First-principles data

β-phase Si3N4 (0001) surface with areal densities of 6.0 NH2/nm² and 6.0 NH/nm², band of the Hf-N stretch of NH2 bonded to Hf (mixed with the rock of NH2 bonded to Hf and Si; motion of the slab's own bonds; one mode per cell) at the reacting site after the step N-HfCl3* + NH3 → N-HfCl2(NH2)* + HCl (earlier: HfCl4 binds at N-H and loses Cl as HCl), slab model with a cell area of 1.5 nm² / rev-vdW-DF2 (remark: not checked against measurements; the product may have lower forms; less sure, as it couples to atoms that were held) / integrated IR absorption intensity per cell, polarised along the surface normal: 0.1 km/mol
α-cristobalite SiO2(101) with 4.9 single silanols per nm², band of the symmetric C-H stretch of CH3 bonded to N (4 modes per cell) at the reacting site before the step O-Hf(C5H5)(NMe2)2* → O-HfH(C5H5)(NMe2)* + MeN=CH2 (earlier: HfCp(NMe2)3 binds at O-H and loses NMe2 as HNMe2), 1.6 nm² cell / PBEsol (remark: not checked against measurements) / integrated IR absorption intensity per cell, polarised along the surface normal: 40 km/mol